Simulation summary

Task: estimate the DD-PBE0 result for oxygen vacancy in amorphous In–W–Zn–O (In:W:Zn = 3:1:2) (remark: a learned potential made the glass; not checked against measurements).
Answer: σ over sites of the lowest single-hop barrier for vacancy migration, charge +2 0.31 eV

Q: What does r2SCAN molecular dynamics give for the recoil ejection of I from the surface of Si(111) with singly terminated top-layer atoms (0.9 per nm² carrying I instead of H, any others keeping H) (one trajectory with 4.247 eV imparted along the outward normal to the topmost atom, I, held to the surface by 1 I-Si bond, 1.15 nm² surface cell at 0 K)?
A: The peak magnitude of the restoring force acting on the I recoil is 2.01 eV/Å, the I rise at F_max is 0.85 Å, the emission angle with respect to the normal at the moment the iodine escapes the surface is 0 °, the lateral kinetic energy of the I atom as it clears the surface is 0.00 eV, the kinetic energy Ek of the slab as the iodine atom comes free of the surface is 0.51 eV and the maximum displacement magnitude among slab atoms when the I recoil has just cleared the surface is 0.27 Å.

Task: estimate the rev-vdW-DF2 result for a GaSe-type Ga2SeTe bilayer in AbbA BccB stacking with the layers facing each other through their Te planes, each layer Te-Ga-Ga-Se from the interface outward (stacking sequence read from the bottom up, capital letters denote anions) (remark: not checked against measurements).
Answer: VBM energy with the top-side vacuum level set to zero -5.608 eV and CB edge position vs. top vacuum level -4.649 eV

Q: What does DFT-r2SCAN give for an O atom (bonded to 2 Ga and 1 Zn; 2.66 Å from the defect) at interstitial H (charge -1; as H on metal; nearest metals Zn at 1.6 Å, Ga at 1.7 Å, Ga at 3.1 Å, Zn at 3.2 Å and Zn at 3.4 Å) in amorphous Ga-Zn oxide (Ga:Zn = 1:5) (remark: such values missed their lab check; a learned potential made the glass; usually not the lowest form at this charge; the sign means little, as η is near 1)?
A: The ¹⁷O QCC (C_Q) is 4.76 MHz and the electric field gradient asymmetry parameter is 0.92.

Task: estimate the DFT-HSE06 result for Cl on O's site next to La on Zr's site in monoclinic ZrO2 [P21/c] (charge -1, spin 1/2, on the O site with 3 Zr at a mean 2.09 Å, about C1 symmetry, nucleus: Zr with 7 O at 2.05 to 2.28 Å, 5.57 Å from the atom with the most spin) (remark: hardly checked against measurements for such a metal; much of the isotropic part may be the PAW potential's error; the isotropic part is numerically unsure by about 3 MHz; the orbital term is left out, and may be large; the isotropic part lacks core polarization).
Answer: ⁹¹Zr Fermi contact term A_iso -5.05 MHz

Task: estimate the HSE06 on r2SCAN geometries result for an O atom (neighbours Ga at 1.84 Å (which has 4 O), Zn at 1.87 Å (3 O), Zn at 1.90 Å (3 O); 3.25 Å from the defect) at an O vacancy with one H 2.5 Å away (charge -1; as H on metal; the missing O was bonded to 1 In and 2 Zn; the metals nearest to the vacant site are Zn at 1.2 Å, In at 1.9 Å, Zn at 2.8 Å, Ga at 3.1 Å and Ga at 3.4 Å) in amorphous InGaZnO4 of low density (5.24 g/cm³) (remark: such values missed their lab check; a learned potential made the glass; metals trap two of the electrons, and in HSE06 such forms are almost never as stable as charge +1).
Answer: ¹⁷O QCC (C_Q) 5.53 MHz and electric field gradient asymmetry parameter 0.22

Task: estimate the LAK on r2SCAN geometries result for an O atom (bonded to 3 In and 1 Zn; 3.98 Å from the defect) at interstitial H (charge -1; as a hydroxyl; nearest metals Ga at 2.5 Å, Ga at 2.5 Å, In at 2.6 Å, In at 2.7 Å and In at 2.8 Å) in a-InGaZnO (In:Ga:Zn = 4:1:1) (remark: such values missed their lab check; a learned potential made the glass; the structure isn't a minimum in HSE06; metals trap two of the electrons, and in HSE06 such forms are almost never as stable as charge +1).
Answer: ¹⁷O QCC (C_Q) -2.01 MHz

Task: estimate the r2SCAN+rVV10 result for a short-circuited Ru(0001)/Hf0.5Zr0.5O2(111)/Ru(0001) capacitor with a polar Pca2_1 film (6 cation planes thick, ordered alloy, hcp Ru strained to fit the film, abrupt single-domain model, polarization relative to cubic fluorite, Nb replacing the metal in the top electrode's first plane, P pointing away from the top interface) (remark: not checked against measurements).
Answer: fraction of the bulk out-of-plane polarization retained at the center of the film 136 %